formula  symmetry  functional  result
Ca3Cu2Ga2 intermetallic  Pbcm  DFT (r2SCAN)  Cu 3d electron count per atom (filled states) 9.8; DOS-weighted average of E − EF over occupied Cu 3d states -3.27 eV; Ga 4s electron count per atom (filled states) 1.6; DOS-weighted average of E − EF over occupied Ga 4s states -6.24 eV; Ga 4p electron count per atom (filled states) 3.3; DOS-weighted average of E − EF over occupied Ga 4p states -1.83 eV
Sr5InAl5 intermetallic  P-6m2  DFT (r2SCAN)  In 5s electron count per atom (filled states) 1.6; DOS-weighted average of E − EF over occupied In 5s states -4.88 eV; In 5p electron count per atom (filled states) 3.3; DOS-weighted average of E − EF over occupied In 5p states -0.69 eV; Al 3p electron count per atom (filled states) 2.6; DOS-weighted average of E − EF over occupied Al 3p states -2.31 eV
lanthanum nickel oxide La9Ni5O19  Fmm2  r2SCAN+U  O 2p electron count per atom (filled states) 4.9; occupied O 2p band center relative to the valence band maximum -2.67 eV
ZrTi2Al2 intermetallic  P4/mbm  DFT (r2SCAN)  Zr 4d electron count per atom (filled states) 3.1; DOS-weighted average of E − EF over occupied Zr 4d states -1.38 eV; Ti 3d electron count per atom (filled states) 2.9; DOS-weighted average of E − EF over occupied Ti 3d states -1.20 eV; Al 3p electron count per atom (filled states) 2.4; DOS-weighted average of E − EF over occupied Al 3p states -2.43 eV
Nb2VB2  P4/mbm  DFT (r2SCAN)  Nb 4d electron count per atom (filled states) 4.1; DOS-weighted average of E − EF over occupied Nb 4d states -2.65 eV; V 3d electron count per atom (filled states) 3.8; DOS-weighted average of E − EF over occupied V 3d states -1.54 eV; B 2p electron count per atom (filled states) 2.5; DOS-weighted average of E − EF over occupied B 2p states -3.33 eV
Fe2Pd  Fd-3m  DFT (r2SCAN)  Fe 3d electron count per atom (filled states) 6.7; DOS-weighted average of E − EF over occupied Fe 3d states -2.66 eV; Pd 4d electron count per atom (filled states) 9.3; DOS-weighted average of E − EF over occupied Pd 4d states -3.17 eV
Ca2MgCu3 intermetallic  P6_3/mmc  DFT (r2SCAN)  Cu 3d electron count per atom (filled states) 9.8; DOS-weighted average of E − EF over occupied Cu 3d states -2.92 eV
titanium nitride Ti3N2  R-3c  DFT (r2SCAN)  Ti 3d electron count per atom (filled states) 2.7; DOS-weighted average of E − EF over occupied Ti 3d states -2.38 eV; N 2p electron count per atom (filled states) 4.1; DOS-weighted average of E − EF over occupied N 2p states -5.10 eV
Sc11Pd4Au9 intermetallic  Cmmm  DFT (r2SCAN)  Sc 3d electron count per atom (filled states) 1.8; DOS-weighted average of E − EF over occupied Sc 3d states -2.40 eV; Pd 4d electron count per atom (filled states) 9.3; DOS-weighted average of E − EF over occupied Pd 4d states -3.74 eV; Au 5d electron count per atom (filled states) 9.6; DOS-weighted average of E − EF over occupied Au 5d states -5.08 eV
PtInGa3  P21/m  DFT (r2SCAN)  Ga 4s electron count per atom (filled states) 1.1; DOS-weighted average of E − EF over occupied Ga 4s states -6.40 eV; Ga 4p electron count per atom (filled states) 2.0; DOS-weighted average of E − EF over occupied Ga 4p states -4.30 eV
francium silver iodide Fr2AgI5  Fmmm  r2SCAN+rVV10  Ag 4d electron count per atom (filled states) 9.9; occupied Ag 4d band center relative to the valence band maximum -3.12 eV; I 5p electron count per atom (filled states) 5.4; occupied I 5p band center relative to the valence band maximum -1.67 eV
copper telluride Cu7Te4  P-3m1  DFT (r2SCAN)  Cu 3d electron count per atom (filled states) 9.8; DOS-weighted average of E − EF over occupied Cu 3d states -2.87 eV; Te 5s electron count per atom (filled states) 1.8; DOS-weighted average of E − EF over occupied Te 5s states -11.80 eV; Te 5p electron count per atom (filled states) 4.6; DOS-weighted average of E − EF over occupied Te 5p states -3.55 eV
scandium chromium tantalum oxide ScCrTaO6  P4_2nm  r2SCAN+U  Sc 3d electron count per atom (filled states) 1.1; occupied Sc 3d band center relative to the valence band maximum -3.34 eV; Cr 3d electron count per atom (filled states) 3.9; occupied Cr 3d band center relative to the valence band maximum -3.08 eV; Ta 5d electron count per atom (filled states) 2.3; occupied Ta 5d band center relative to the valence band maximum -4.25 eV
silver zirconium bromide Ag3ZrBr8  R-3m  r2SCAN+rVV10  Ag 4d electron count per atom (filled states) 9.8; DOS-weighted average of E − EF over occupied Ag 4d states -2.65 eV; Zr 4d electron count per atom (filled states) 2.5; Br 4p electron count per atom (filled states) 5.4; DOS-weighted average of E − EF over occupied Br 4p states -2.53 eV
SnGeSiO6  P312  DFT (r2SCAN)  Ge 4p electron count per atom (filled states) 0.9; occupied Ge 4p band center relative to the valence band maximum -4.66 eV; Si 3p electron count per atom (filled states) 0.8; occupied Si 3p band center relative to the valence band maximum -4.85 eV; O 2p electron count per atom (filled states) 5.0; occupied O 2p band center relative to the valence band maximum -2.92 eV
LuNiO3 perovskite  P2_1/c  r2SCAN+U  O 2p electron count per atom (filled states) 5.0; occupied O 2p band center relative to the valence band maximum -3.05 eV
thallium mercury bromide TlHg5Br11  C2/m  r2SCAN+rVV10  Tl 6s electron count per atom (filled states) 2.0; occupied Tl 6s band center relative to the valence band maximum -3.38 eV; Tl 6p electron count per atom (filled states) 0.8; Hg 5d electron count per atom (filled states) 9.9; occupied Hg 5d band center relative to the valence band maximum -5.64 eV; Br 4p electron count per atom (filled states) 5.5
YZr5Ru6  Cmmm  DFT (r2SCAN)  Y 4d electron count per atom (filled states) 2.2; DOS-weighted average of E − EF over occupied Y 4d states -2.55 eV; Zr 4d electron count per atom (filled states) 2.9; DOS-weighted average of E − EF over occupied Zr 4d states -2.72 eV; Ru 4d electron count per atom (filled states) 7.4; DOS-weighted average of E − EF over occupied Ru 4d states -2.48 eV
cesium copper americium chloride Cs2CuAmCl6  Fm-3m  r2SCAN+rVV10  Cs 5p electron count per atom (filled states) 6.0; DOS-weighted average of E − EF over occupied Cs 5p states -8.31 eV; Cu 3d electron count per atom (filled states) 9.7; DOS-weighted average of E − EF over occupied Cu 3d states -1.28 eV; Am 6d electron count per atom (filled states) 1.8; Am 5f electron count per atom (filled states) 6.5
CmZr2F12  C2/m  DFT (r2SCAN)  number of electrons in occupied 6d states per curium atom 1.0; occupied Cm 6d band center relative to the Fermi level -3.11 eV; number of electrons in occupied 5f states per curium atom 6.6; occupied Cm 5f band center relative to the Fermi level -1.06 eV; Zr 4d electron count per atom (filled states) 1.4; DOS-weighted average of E − EF over occupied Zr 4d states -3.29 eV
europium magnesium ruthenium hydride EuMgRuH6  F-43m  DFT (r2SCAN)  Eu 5d electron count per atom (filled states) 1.8; occupied Eu 5d band center relative to the valence band maximum -5.32 eV; Eu 4f electron count per atom (filled states) 6.9; occupied Eu 4f band center relative to the valence band maximum -0.09 eV; Ru 4d electron count per atom (filled states) 7.6; occupied Ru 4d band center relative to the valence band maximum -3.85 eV
iron zinc boride Fe3ZnB2  C2/m  DFT (r2SCAN)  Fe 3d electron count per atom (filled states) 6.8; DOS-weighted average of E − EF over occupied Fe 3d states -2.92 eV; Zn 3d electron count per atom (filled states) 9.9; DOS-weighted average of E − EF over occupied Zn 3d states -7.59 eV; B 2p electron count per atom (filled states) 2.8; DOS-weighted average of E − EF over occupied B 2p states -5.35 eV
La2Ag6Al9 intermetallic  P6/mmm  DFT (r2SCAN)  Al 3p electron count per atom (filled states) 2.4; DOS-weighted average of E − EF over occupied Al 3p states -3.18 eV
AsP2BrO8  C2/m  DFT (r2SCAN)  As 4s electron count per atom (filled states) 0.6; occupied As 4s band center relative to the valence band maximum -13.30 eV; As 4p electron count per atom (filled states) 1.2; occupied As 4p band center relative to the valence band maximum -9.43 eV; P 3p electron count per atom (filled states) 1.0; occupied P 3p band center relative to the valence band maximum -6.81 eV